r2SCAN+rVV10 gives the reaction SiMe2(NMe2)2 → SiMe2(NMe2)* + NMe2* (dissociative adsorption) on bare monoclinic HfO2(-111) (1.31 nm² cell) (remark: the saddle may be that of another motion) a TS distance between the Si and O atoms that become bonded of 1.81 Å, a TS distance between the N and Hf atoms that become bonded of 2.27 Å, a R(Si-N) in the transition-state geometry, bond broken of 1.99 Å and a lower bound on the size of the imaginary frequency along the reaction coordinate at the TS of 57 1/cm.

PBEsol on HSE06 geometries gives Mg_Al-H_i in α-alumina (charge +1, spin 1/2, about C1 symmetry, nucleus: H with 1 O at 0.99 Å, part of the defect, 2.35 Å from the atom with the most spin) (remark: this charge is never the stable one) an A_iso(¹H) of 0.10 MHz, a ¹H dipolar hyperfine coupling T (A∥ = a_iso + 2T) of 3.34 MHz and a spin density integrated over the atom's Voronoi cell of 0.000 electrons.

PBE0-D3(BJ)//ωB97X-D3(BJ) gives the gas-phase dissociative ionization e⁻ + InEt2(hmds) → InEt(hmds)⁺ + C2H5 + 2 e⁻ (hmds: bis(trimethylsilyl)amido) (remark: not checked against measurements) a thermochemical threshold E_th(0 K) of 7.91 eV.

r2SCAN+rVV10 predicts that one CO molecule on free-standing graphene with a ten-atom hole (two fused rings) whose 8 rim atoms each carry one H (at the transition state for passing through) (remark: within the noise) has a 4th highest harmonic vibrational frequency of the guest with the sheet fixed of 91 1/cm, a 5th highest harmonic vibrational frequency of the guest with the sheet fixed of 30 1/cm and a frozen-sheet imaginary wave number ν̃‡ along the reaction coordinate of 55 1/cm.

rev-vdW-DF2 gives HCOO adsorbed on Mo(111) (slab area 1.2 × 10⁻¹⁴ cm² per cell) a Φ at 0.8 adsorbates per nm² of 3.99 eV, a mean net charge per adsorbate from Bader analysis, coverage 0.8 per nm² of -0.76 e, a Φ at 2.5 adsorbates per nm² of 3.56 eV, a mean net charge per adsorbate from Bader analysis, coverage 2.5 per nm² of -0.77 e, a Φ at 5.0 adsorbates per nm² of 3.13 eV and a mean net charge per adsorbate from Bader analysis, coverage 5.0 per nm² of -0.75 e.

HISS predicts that H interstitial in an amorphous In-Zn mixed oxide (In:Zn = 1:1 by moles of metal) (162-atom cell, configuration 4, Fermi energy at the conduction band edge, ½H2 reference) (remark: a learned potential made the glass; not checked against measurements; corrected for the glass's own relaxation) has an E_form (q = +1, most stable site) of -1.07 eV.

ωB97M-V//PBE0-D3(BJ) gives the gas-phase reaction Co(MeCp)(cod) → Co(MeCp) + cod (cod: 1,5-cyclooctadiene) (remark: not checked against measurements; unsure, as CCSD(T) disagrees) an enthalpy of bond dissociation at 298 K of 239.8 kJ mol⁻¹, a reaction free energy at 298 K and 1 bar of 172 kJ mol⁻¹, a reaction free energy at 500 K and 1 bar of 126 kJ mol⁻¹ and a reaction free energy at 700 K and 1 bar of 80 kJ mol⁻¹.

HSE06 on r2SCAN geometries predicts that a Zn atom (bonded to 4 O; 3.64 Å from the defect) at an O vacancy holding two H (charge +2; as one H on metal and a hydroxyl; the missing O was bonded to 2 Ga and 1 Zn; nearest metals Ga at 1.7 Å, Ga at 2.1 Å, Zn at 2.2 Å, Zn at 3.3 Å and Zn at 3.5 Å) in amorphous Ga-Zn-O with Ga:Zn = 1:1 (remark: such values missed their lab check; a learned potential made the glass) has a C_Q(⁶⁷Zn) of 23.0 MHz.